{"compound": "bare Mo(110) vs. amorphous Si₃N₄ (4.3 nm⁻² NH₂, 4.3 nm⁻² NH)", "system": "initial uptake of Mo(C6H6)2 after the inhibitor aniline (100 Pa; a layer with a one-molecule gap in each cell wherever it stays), precursor at 10 Pa", "method": "transition-state theory on r2SCAN+rVV10 (no better than guessing on published processes)", "remark": "this method missed its lab check on sticking probabilities; first steps on ideal surfaces, not a film's selectivity; one patch of a glass that a learned potential made; the limits are for a further step that takes 1 s or no time; the slab has a lower form; this approach missed its lab check on selectivity; uptake on Si3N4 may be too low", "lower limit of log10 of the uptake-rate ratio Mo(110)/Si₃N₄ at 150 °C": 16.8, "lower limit of log10 of the uptake-rate ratio Mo(110)/Si₃N₄ at 250 °C": 14.5, "lower limit of log10 of the uptake-rate ratio Mo(110)/Si₃N₄ at 350 °C": 13.0, "maximum log10 ratio of uptake rates, Mo(110) over Si₃N₄, at 150 °C (upper bound)": 20.4, "maximum log10 ratio of uptake rates, Mo(110) over Si₃N₄, at 250 °C (upper bound)": 17.4, "maximum log10 ratio of uptake rates, Mo(110) over Si₃N₄, at 350 °C (upper bound)": 15.2}